{"formula": "ScRe₂O₆", "sg": "P2₁/c", "xc": "DFT-r2SCAN", "unscreened free-carrier plasma energy ħω_p [eV]": 2.23, "smallest eigenvalue of the unscreened plasma frequency tensor [eV]": 0.65, "lowest bulk plasmon energy [eV]": 11.41, "LSPR quality factor −ε′/ε″ (λ = 633 nm)": 0.20, "solar absorptance of an opaque sample [%]": 62, "VLT (10 nm film) [%]": 71}